According to DFT-LDA, ordered Si1.5Ge0.5C (C2, #5) has a theoretical band gap of 0.00 eV.
According to DFT-LDA, the (110) Ni3 Sb2 Sn2 surface (C2/m, #12) (11.3 Å thick layer) has a work function of 4.59 eV.
At the PBE+D3(BJ) level, VSnS4 (P2/m) shows a volume of 19.5 Å³ per atom.
According to HSE06@PBE, a neutral Te vacancy (next to 3 Bi and 3 Sb) in Bi1 Sb1 Te3 (P-1, #2) (30-atom supercell) has a theoretical widest gap near the Fermi level of 0.466 eV and a theoretical gap between filled and empty levels of 0.466 eV.
According to PW91, Ge2 Mn6 Si2 Sn2 Y1 (P6/mmm, #191) (remark: doubtful: it includes the strain energy of another functional's geometry) has an energy of mixing from YMn6Sn4Ge2 and YMn6Si4Ge2 in the P6/mmm structure of 65.77 meV/atom.
According to PET-OMat-S (machine-learned potential), C5 Ta4 W1 (Immm, #71) has a volume of 11.1 Å³ per atom.
At the DFT-LDA level, AlB3P2As2 (R3m) shows a shear modulus (Hill average) of 96.17 GPa, a Young's modulus (Hill average) of 230.8 GPa, an elastic constant C11 of 266.1 GPa, an elastic constant C12 of 53.64 GPa and an elastic constant C13 of 49.40 GPa.
According to DFT (PBEsol), Bi1 Br2 Cd2 O4 Y1 (Pm, #6) has a lattice constant a of 6.579 Å, a lattice constant b of 4.180 Å, a lattice constant c of 7.651 Å and a β of the conventional cell of 91.81 °.